Task: estimate the DFT (PBEsol) result for Mo3WOs2Te8 (P1).
Answer: energy of mixing from Mo2OsTe4 and W2OsTe4 in the P-1 structure -1.168 meV/atom

Task: estimate the CAM-B3LYP result for MoW3Os2Te8 (P1) (remark: doubtful: it includes the strain energy of another functional's geometry).
Answer: energy of mixing from Mo2OsTe4 and W2OsTe4 in the P-1 structure -2.626 meV/atom